Simulation summary

r2SCAN on HSE06 geometries run on ferroelectric orthorhombic HfO2, (C(O)–Zr(Hf)) defect complex, charge -1, spin 1/2, on the O site with 4 Hf at a mean 2.18 Å, about C1 symmetry, nucleus: Hf with 6 O at 2.08 to 2.31 Å and 1 C at 2.22 Å, 2.22 Å from the atom with the most spin (remark: this charge is never the stable one; the electron may be partly the host's own; the isotropic part lacks core polarization) finished: A_iso(¹⁷⁷Hf) = 77.5 MHz, ¹⁷⁷Hf dipolar HFC A_dip (A∥ = A_iso + 2A_dip) = 11.6 MHz